bare Co(0001), ordered monolayer of the phosphonic acid C4H11O3P (R-PO(OH)2 → RPO3* + H2, R = butyl), 4.76 molecules per nm², 1 per cell / BEEF-vdW on rev-vdW-DF2 geometries (remark: this kind of calculation missed its lab check; such changes were mostly too negative) / work function change upon coating -1.59 eV
β-Ga2O3 (C2/m) with W on 4.17% of the Ga sites (1.6×10²¹ cm⁻³), periodic array of neutral dopants, site beside 6 O, at the undoped r2SCAN lattice, site symmetry m, no spin-orbit coupling / LAK on r²SCAN geometries (remark: not checked against measurements; dopant states pin the Fermi level, so the carrier count is an estimate) / mean energy of the minority-spin W d level in the conduction band (above the valence band edge) 6.55 eV / bottom of the minority-spin W d level in the conduction band (above the valence band edge) 6.16 eV / top of the minority-spin W d level in the conduction band (above the valence band edge) 7.01 eV / occupancy of the minority-spin W d resonance in the conduction band 0.0 % / share on W of the minority-spin W d level in the conduction band 53 %
cubic Si (Fd-3m, cubic), Na interstitial at the (111) CTB, q = +1 / PBEsol on rescaled r²SCAN geometries (VASP) (remark: not checked against measurements) / segregation energy at the lowest-energy site in the fault (negative = bound) -0.693 eV
amorphous oxide with a metal composition of In:Ga:Zn = 5:1:6, In atom (bonded to 5 O; 3.29 Å from the defect) at interstitial H (charge +1; as a hydroxyl; nearest metals Zn at 2.5 Å, Zn at 2.6 Å, In at 2.7 Å, In at 3.0 Å and Zn at 3.3 Å) / r²SCAN (remark: such values missed their lab check, which had only other elements; a learned potential made the glass) / ¹¹⁵In quadrupole coupling C_Q (eQV_zz/h) 204 MHz / quadrupole asymmetry parameter η 0.59
Ir, Ti at a substitutional site / RPBE (remark: the same calculation in PBEsol missed its lab check) / diagonal component of the isotropic elastic dipole tensor, P11 = P22 = P33 (positive for lattice expansion) 0.9 eV
isolated Li⁰–Al⁰ atom pair, sign convention: + for a positive Al end, state: lowest found / scalar-relativistic r²SCAN / dipole moment μ at an interatomic distance of 0.25 Å -1.93 D / dipole moment μ at an interatomic distance of 0.3 Å -1.42 D / dipole moment μ at an interatomic distance of 0.35 Å -0.71 D / dipole moment μ at an interatomic distance of 0.4 Å -0.25 D / dipole moment μ at an interatomic distance of 0.45 Å -0.02 D / dipole moment μ at an interatomic distance of 0.5 Å 0.03 D
bare α-Al2O3(0001), C atom (bonded to H and 3 F) of intact adsorbed CHF3, coverage 0.73 per nm² / r²SCAN ΔSCF on r²SCAN+rVV10 geometries (remark: not checked against measurements) / initial-state part of the C 1s shift (relative to C bonded to H and 3 F in gaseous CHF3) 0.59 eV
α-cristobalite SiO2(101) with 4.9 Si-H per nm², recoil ejection of SiH from the surface, individual trajectory after a 23.13 eV surface-normal kick toward the vacuum on SiH as a whole, linked to the slab by 3 Si–O bonds, its Si located 1.35 Å below the uppermost atom, 1.63 nm² cell at 0 K / r²SCAN molecular dynamics / magnetization integrated over the atomic spheres of the SiH at 4.42 fs 0.00 Bohr magnetons / magnetization integrated over the atomic spheres of the SiH at 9.01 fs 0.00 Bohr magnetons / magnetization integrated over the atomic spheres of the SiH at 14.61 fs 0.27 Bohr magnetons / magnetization integrated over the atomic spheres of the SiH at 21.82 fs 0.16 Bohr magnetons / magnetization integrated over the atomic spheres of the SiH at 30.76 fs 0.00 Bohr magnetons / magnetization integrated over the atomic spheres of the SiH at 42.21 fs 0.00 Bohr magnetons
homogeneous gas-phase silylation step MoCl5 + SiHCl3 → Mo(SiCl3)Cl4 + HCl / PBE0-D3(BJ)//ωB97X-D3(BJ) (remark: not checked against measurements) / ΔrH(298 K) 40.1 kJ/mol
polar Pca2₁ ZrO2 containing Fe on 6.25% of cation sites together with compensating O-site vacancies on 1.56% of O sites, stress-free, one Zr30Fe2O63 SQS, homogeneous ferroelectric reversal along the tetragonal-mediated path / r²SCAN+rVV10 / mean anion displacement between the two polarization states, relative to the cations 0.511 Å / effective charge of an anion over its travel -1.98 e
HfCl4 adsorbed on a bare NiSi(010) slab, Pnma convention with the shortest lattice constant along b, intact molecule, surface coverage 0.89 nm^-2 / r²SCAN+rVV10 (remark: the thin slab distorts; the surface is metastable, as it has a lower form) / shortest adsorbate–surface Hf–Si distance 3.08 Å / shortest adsorbate–surface Hf–Ni distance 2.42 Å / shortest adsorbate–surface Cl–Ni distance 2.34 Å / shortest adsorbate–surface Cl–Si distance 2.25 Å / maximum change in Hf–Cl bond length upon adsorption 0.314 Å
O-site vacancy in 1:2 In:Zn amorphous oxide (cation atomic ratio), per-site values, averaged / r²SCAN + transition-state theory (remark: a learned potential made the glass; not checked against measurements) / lg(k/s⁻¹) of lowest-barrier vacancy hopping at 100 °C in charge state +2 6.7 / lg(k/s⁻¹) of lowest-barrier vacancy hopping at 250 °C in charge state +2 8.6 / lg(k/s⁻¹) of lowest-barrier vacancy hopping at 400 °C in charge state +2 9.6
cubic BAs (F-43m, cubic), slip by 1/6[11-2] on the (111) plane, twinning-type slip in the glide set, adjacent to an intrinsic stacking fault / HSE06 on r²SCAN geometries (remark: not checked against measurements) / unstable stacking energy measured from the perfect lattice, with relaxation only perpendicular to the slip plane 2643 mJ/m² / generalized stacking fault energy (GSFE) at the end of the slip path, referenced to the perfect crystal, relaxed only normal to the fault plane 31.0 mJ/m²
C6H6 adsorbed on N/Ti-terminated TiN(100) / detailed balance with unit sticking on optB88-vdW//rev-vdW-DF2 (remark: the same calculation in rev-vdW-DF2 missed its lab check on binding energies) / log10(kd/s⁻¹) for desorption at 200 °C 7.7 / log10(kd/s⁻¹) for desorption at 300 °C 8.9 / log10(kd/s⁻¹) for desorption at 400 °C 9.8
CO adsorbed on bare C54-TiSi2(001), coverage 0.64 per nm², intact / rev-vdW-DF2 (remark: not checked against measurements; the thin slab distorts; the surface is metastable, as it has a lower form) / adsorption energy (negative if bound) -1.91 eV
F⁻-mediated Si–Si scission of SiH2(OH)-Si(SiH3)2GeH3 (a cluster representing SiGe) in aqueous medium, extra explicit waters: 3, etchant: 1 M, mechanism: associative / ωB97M-V/SMD//B3LYP-D4 (remark: this method missed its lab check; in ωB97M-V/SMD it lies below a neighboring minimum, so is no barrier from that side; the vibrations don't confirm a saddle) / Gibbs free energy of TS2 (Si–Si bond cleavage) relative to the separated reactants at 25 °C 26.2 kJ/mol